Calculated properties

rev-vdW-DF2 predicts that the reaction IrCp(CO)2* + O* → IrCp(CO)* + CO2* on Ir(111) precovered with 5.0 O per nm² (in-plane cell area 1.61 nm²) (remark: this method missed its lab check on clean surfaces' barriers; the clean surface's cell may differ in width; the clean surface's value is doubtful; it binds differently on the clean surface) has an E_TS(covered) − E_TS(clean), both relative to the gas phase of 1.86 eV.